Calculated properties

Within PBEsol, one excess Ni atom in CoSi2 in Fm-3m (having taken the site of one Co, which it pushed off) (remark: not checked against measurements; a lower pair with a displaced host atom isn't counted) is found to have a defect formation energy relative to the lowest-energy Ni site at the Co-rich limit where a native defect becomes spontaneous of 0.10 eV, a defect formation energy relative to the lowest-energy Ni site at the Si-rich limit where a native defect becomes spontaneous of 0.96 eV and a relative formation energy of Ni (most stable site = 0) at chemical potentials midway between the two limits of 0.53 eV.